First-principles data

Crystal & Space group & Theory & Result \\
\hline
LuOBr & P4/nmm, no. 129 & DFT-r2SCAN & density 7.38 g/cm³; cohesive energy 5.97 eV/atom \\
TaVH3 & P4/nmm, no. 129 & DFT-r2SCAN & density 10.14 g/cm³; energy above competing phases 90 meV/atom; cohesive energy 4.09 eV/atom; states at Fermi level 0.38 per eV per atom \\